Calculated properties

| compound | symmetry | system | functional | remark | result |
|---|---|---|---|---|---|
| ligand redistribution Hf(CH₃)₂F₂(g) + Al(CH₃)₃(g) → Hf(CH₃)₃F(g) + Al(CH₃)₂F(g) | - | - | collision-limit rate theory on CCSD(T)//ωB97X-D3(BJ) | not checked against measurements; no saddle was found, and the real rate may be far lower | upper limit to log₁₀ k at 100 °C (high-pressure limit, k in cm³ molecule⁻¹ s⁻¹) -12.9; upper limit to log₁₀ k at 200 °C (high-pressure limit, k in cm³ molecule⁻¹ s⁻¹) -11.9; upper limit to log₁₀ k at 300 °C (high-pressure limit, k in cm³ molecule⁻¹ s⁻¹) -11.3; upper limit to log₁₀ k at 400 °C (high-pressure limit, k in cm³ molecule⁻¹ s⁻¹) -10.9 |
| Mo₂C | Pbcn, No. 60 | diffusion of interstitial O, direction of minimum diffusion coefficient: [100] | r2SCAN+rVV10 + harmonic transition-state theory on rescaled r2SCAN geometries and vibrations | not checked against measurements; the lowest interstitial has a host atom off its site, which may take a high barrier to reach; in the undisturbed crystal it would dissolve less, bind to vacancies more strongly and perhaps move faster; most of the impurity would be trapped at vacancies, so a measured diffusivity would be lower; reaching this path from the most stable site may cost more | log10 diffusivity (m²/s, T = 100 °C) -33.4; log10 diffusivity (m²/s, T = 400 °C) -21.3; log10 diffusivity (m²/s, T = 800 °C) -15.7; diffusion Ea (local Arrhenius slope, 400 °C) 2.01 eV; common logarithm of the diffusion frequency factor D₀ in m²/s at 400 °C -6.3 |
| grain boundary diffusion of Ta along the Σ5 (210)[001] symmetric tilt grain boundary in fcc Rh | - | - | PBEsol | the same calculation in r2SCAN missed its lab check | relative energy of substitutional Ta, referenced to the most stable Ta state there 0.00 eV; energy of substitutional Ta paired with an Rh-site vacancy, relative to the lowest-energy Ta state there 0.98 eV; energy of interstitial or interstitialcy Ta above the most favourable Ta configuration there 1.12 eV |
| InP | F-43m, No. 216 | full screw dislocation, Burgers vector b = 1/2⟨110⟩, ξ = ⟨110⟩, lowest-energy core configuration among those tried, dipole supercell, d_core–core = 20 Å | r2SCAN | not checked against measurements | most acute bond angle at the dislocation core 88 deg; maximum bond angle at the dislocation core 129 deg; lower bound of the signed atomic volume change (Voronoi, vs. bulk) at the core -5.7 %; most positive relative deviation of a core atom's Voronoi cell volume from its bulk value 9.8 % |
| amorphous phase of In-Ga-Zn-O with 1:3:6 cation stoichiometry | - | O atom (neighbours Ga at 1.85 Å (which has 3 O), Zn at 2.02 Å (6 O), Zn at 2.17 Å (4 O), In at 2.25 Å (5 O); 2.42 Å from the defect) at an O vacancy with one H 2.8 Å away (charge 0; as H on metal; the missing O was bonded to 2 In, 1 Ga and 1 Zn; the metals nearest to the vacant site are In at 1.2 Å, Zn at 1.9 Å, Ga at 2.5 Å, In at 3.2 Å and Zn at 3.4 Å) | LAK on r2SCAN geometries | not checked against measurements; a learned potential made the glass; it may ionize in a larger cell; this form is never the stable one in HSE06 | ¹⁷O isotropic hfcc -47.6 MHz; ¹⁷O hyperfine principal value (smallest in magnitude) -40.6 MHz; intermediate-magnitude principal value of the ¹⁷O hyperfine tensor -40.7 MHz; largest-magnitude principal value of the ¹⁷O hyperfine tensor -61.4 MHz |
| reaction TaCpN* → Ta(Cp)* + N* on N-terminated ε-TaN(10-11) | - | - | harmonic transition-state theory on r2SCAN+rVV10//rev-vdW-DF2 | the same calculation in rev-vdW-DF2 missed its lab check on barriers; the saddle has no imaginary mode on a rigid slab | log10(kf/s⁻¹) at 200 °C 1.4; log10(kf/s⁻¹) at 300 °C 3.4; log10(kf/s⁻¹) at 400 °C 4.8; log10 kb (s⁻¹ per site, unit coverages) at 300 °C 9.3 |
| Ta₂C | P-3m1, No. 164 | diffusion of interstitial Cd | PBEsol on r2SCAN geometries | not checked against measurements | barrier to migration parallel to the (001) plane 3.52 eV; upper bound on the 3D migration barrier 4.32 eV; transition-state solution energy of Cd, highest saddle, vs. elemental bulk Cd 11.60 eV; E_int − E_min, with E_int for the true interstitial and E_min for the lowest-energy form, on a host site 0.67 eV; diffusion barrier between interstitial sites, excluding paths that rest on a host atom's site 3.12 eV |
| clean Ta(110) | - | surface Ta atom (bonded to H and 10 Ta, and to Ru of the adsorbate; 0.1 Å above the adsorbate-free surface's top heavy atom) beside reacted Ru(EtCp)2 (split into C14H17Ru (on Ta) and H (on Ta)), areal coverage of 0.81 per square nanometer | r2SCAN+rVV10 | other products may be lower | d_Ta-H 2.05 Å; min. Ta-Ta bond distance 2.80 Å; longest Ta–Ta bond 3.40 Å; substrate–adsorbate bond distance d(Ta–Ru) 2.66 Å |
| C at an interstitial site near the interface between (11-20)-oriented 4H-SiC and its SiO₂ overlayer | - | at a depth of 2.5 Å in amorphous SiO₂ from interface 2, first shell of 2 O + 1 Si for defect charge +2 and 2 O + 1 Si for -2 | HSE06 | one site in one model; its rebonding leaves an atom further out short of a bond | total spin moment in charge state -2 0.00 μ_B; distance from the C atom to its nearest bonded neighbor, O, in the -2 charge state 1.198 Å; q_IAO(C), charge state -2 0.29 e |
| P42/nmc tetragonal Hf₀.₅Zr₀.₅O₂, Ho on 12.5% of cation sites, compensating O vacancies on 3.12% of O sites | - | zero pressure, one Hf₁₄Zr₁₄Ho₄O₆₂ SQS | r2SCAN+rVV10 | - | volume per cation 33.61 Å^3 |
| gaseous ScCl3(NMe3)⁺ | - | doublet, in loosely held pieces, cation of: trichloro(trimethylamine)scandium | ωB97X-D3(BJ) | - | smallest Sc–Cl separation 2.263 Å; scandium–nitrogen distance 3.942 Å |
| the aqueous reaction SiF(OH)2(CH3) + H3PO4 → CH4 + SiF(OH)2(OP(O)(OH)2) | - | undissociated molecules at 1 mol/L in pure water, no explicit solvent | r2SCAN-D4/SMD//B3LYP-D4 | checked against only a few measurements | reaction Gibbs energy ΔrG at 25 °C -84.6 kJ mol⁻¹ |
| AsH₃ on hydroxylated m-HfO₂ (-111) with 2.3 on-top OH, 2.3 bridging OH and 2.3 co-adsorbed H₂O molecules per nm² | - | non-dissociative adsorption, θ = 0.76 nm⁻² | HSE06-D3//r2SCAN+rVV10 | not checked against measurements | energy of adsorption, negative when adsorption is favorable -0.67 eV |
| bare Ir(111) | - | ordered monolayer of the amine C10H6F17N (R-NH2 → RNH2*, R = 1H,1H,2H,2H-perfluorodecyl), 2.62 molecules per nm², 1 per cell | rev-vdW-DF2 | - | number of gauche defects in the tails 0 per cell; average number of bonds anchoring the adsorbate to the surface 1 per molecule; length of the bond between the molecule's nitrogen atom and the surface iridium atom 2.18 Å |
| a shorted capacitor of wurtzite AlN (0001) between Pt(111) electrodes | - | 8 cation planes thick, fcc Pt strained to fit the film, abrupt single-domain model, with 1/3 N removed for each outermost cation at its top interface, polarized toward the top interface, planes counted from the interface that the polarization points away from | r2SCAN+rVV10 | not checked against measurements; an electrode reconstructed | avg. cation Bader charge, cation plane no. 1 2.40 e; avg. cation Bader charge, cation plane no. 2 2.40 e; avg. cation Bader charge, cation plane no. 3 2.40 e; avg. cation Bader charge, cation plane no. 4 2.40 e; avg. cation Bader charge, cation plane no. 5 2.40 e; avg. cation Bader charge, cation plane no. 6 2.40 e |
| alpha-Al2O3 | R-3c | Cd on Al's site, charge 0, spin 1/2, about C1 symmetry, nucleus: Al with 6 O at 1.84 to 1.97 Å, 1.89 Å from the atom with the most spin | HSE06 | - | ²⁷Al quadrupolar coupling constant -2.79 MHz; asymmetry parameter of the electric-field-gradient (EFG) tensor 0.55; spin-up minus spin-down electron count in the atom's Voronoi cell -0.004 electrons; spin-up minus spin-down s occupation in the atom's PAW sphere -0.001 electrons; atomic p spin population ρp (PAW sphere) -0.002 electrons; d-orbital spin population in the atom's PAW sphere -0.001 electrons |